First-principles data

Formula  Symmetry  Case  Theory  Remark  Result
TiN (titanium(III) nitride)  -  lattice parameters set to ZrN values  LDA  -  mean density of states in a window of roughly ±0.2 eV centred on E_F 0.606 states/eV per atom; average v_F 5.318 10⁵ m/s
La2Sb  I4/mmm  under biaxial strain of -2% in the (001) plane  BLYP  -  mean density of states in a window of roughly ±0.2 eV centred on E_F 1.381 states/eV per atom
InP (indium monophosphide)  P4/nmm  -  PBE+D3(BJ)  doubtful  mean density of states in a window of roughly ±0.2 eV centred on E_F 0.259 states/eV per atom; c-axis unscreened plasma energy 1.821 eV; ρλ along the c-axis 48.93 10⁻¹⁶ Ω m²
SbVSe4  P-6m2  under biaxial strain of +3% in the (11-20) plane  PBE+D3(BJ)  -  mean density of states in a window of roughly ±0.2 eV centred on E_F 0.387 states/eV per atom; spin polarization ratio near the Fermi energy -10.91 %; maximum local spin moment 0.999 μB; strain-induced change in total energy 8.911 meV/atom; average in-plane stress (σ_xx + σ_yy)/2 (tensile > 0) 2.039 GPa
Li3Ag3PAs  P3m1  -  PBE  -  mean density of states in a window of roughly ±0.2 eV centred on E_F 0.044 states/eV per atom
NaPb  P4/mmm  -  r2SCAN  -  mean density of states in a window of roughly ±0.2 eV centred on E_F 0.440 states/eV per atom; average v_F 10.69 10⁵ m/s
PtNi3Ge4  Pm  -  PBE  -  mean density of states in a window of roughly ±0.2 eV centred on E_F 0.366 states/eV per atom
ordered Hf0.5Zr0.5C  R-3m  lattice parameters set to HfTiC2 values  PW91  -  mean density of states in a window of roughly ±0.2 eV centred on E_F 0.137 states/eV per atom
1T-TiSe2  P-3m1  -2.4% biaxial strain in the (0001) plane, other dimensions held  LDA+SOC  -  mean density of states in a window of roughly ±0.2 eV centred on E_F 0.341 states/eV per atom; average v_F 4.679 10⁵ m/s
AgCu2Sb  F-43m  external pressure of 6 GPa  r2SCAN  -  mean density of states in a window of roughly ±0.2 eV centred on E_F 0.270 states/eV per atom; average v_F 6.548 10⁵ m/s
zinc-blende Sn0.5Ge0.5  -  -  rev-vdW-DF2  -  mean density of states in a window of roughly ±0.2 eV centred on E_F 0.060 states/eV per atom
beta′-AgZn  Pm-3m  -  PBEsol  -  mean density of states in a window of roughly ±0.2 eV centred on E_F 0.242 states/eV per atom; average v_F 14.65 10⁵ m/s
BaCaCr2O6  P4/mmm  spins alternating (001) planes  PBE  -  mean density of states in a window of roughly ±0.2 eV centred on E_F 0.556 states/eV per atom; maximum local spin moment 1.641 μB
Mn2Fe2Co  Cm  under biaxial strain of +3.6% in the (001) plane  PBEsol  doubtful  mean density of states in a window of roughly ±0.2 eV centred on E_F 1.464 states/eV per atom; spin polarization ratio near the Fermi energy -9.44 %; maximum local spin moment 1.495 μB; strain-induced change in total energy 31.27 meV/atom; average in-plane stress (σ_xx + σ_yy)/2 (tensile > 0) 12.38 GPa
Y2AuAlSe5  P3m1  -  LAK  -  mean density of states in a window of roughly ±0.2 eV centred on E_F 0.095 states/eV per atom
SnPtSe4  P-3m1  -  PBE+D3(BJ)  -  mean density of states in a window of roughly ±0.2 eV centred on E_F 0.167 states/eV per atom
Zr3Se2Te4  P3m1  -  PBE  -  mean density of states in a window of roughly ±0.2 eV centred on E_F 0.287 states/eV per atom
Pb2CGe  P3m1  -  LDA  -  mean density of states in a window of roughly ±0.2 eV centred on E_F 0.440 states/eV per atom
Ta2MoN3  P-6  lattice parameters set to Ta2NbN3 values  PBE  -  mean density of states in a window of roughly ±0.2 eV centred on E_F 0.446 states/eV per atom
WC-type tungsten mononitride  -  external pressure of 4 GPa  PBE  -  mean density of states in a window of roughly ±0.2 eV centred on E_F 0.507 states/eV per atom; average v_F 7.158 10⁵ m/s
Pb2Ni2Te5  P-3m1  -  r²SCAN+rVV10  -  mean density of states in a window of roughly ±0.2 eV centred on E_F 0.546 states/eV per atom
ordered NiSi0.25Ge0.75  Pm  under biaxial strain of -2.25% in the (010) plane  PBEsol  -  mean density of states in a window of roughly ±0.2 eV centred on E_F 0.263 states/eV per atom; strain-induced change in total energy 6.477 meV/atom; average in-plane stress (σ_xx + σ_yy)/2 (tensile > 0) -3.530 GPa
Ni4InSi  P-6m2  -  revTPSS  -  mean density of states in a window of roughly ±0.2 eV centred on E_F 0.602 states/eV per atom
PdNiGeSi  P2_1/m  under biaxial strain of +1.5% in the (001) plane  PBE  -  mean density of states in a window of roughly ±0.2 eV centred on E_F 0.352 states/eV per atom; strain-induced change in total energy 3.658 meV/atom; average in-plane stress (σ_xx + σ_yy)/2 (tensile > 0) 2.757 GPa